{"formula": "hydroxylated wurtzite ZnO(10-10), with 3.0 terminal OH, 3.0 bridging OH and 3.0 H2O per nm²", "case": "etch step *Zn + *OH + HF(g) + HF(g) → *Zn-F + HF(g) + H2O(g) (HF turning OH into H2O, with a second HF as the proton's relay), cell area 1.34 nm²", "xc": "r2SCAN+rVV10", "remark": "the saddle covers only a later part of the step; charges from the smooth valence density", "AIM atomic charge of the reacting Zn at the TS geometry [e]": 1.34, "AIM atomic charge of the reacting O at the TS geometry [e]": -1.34}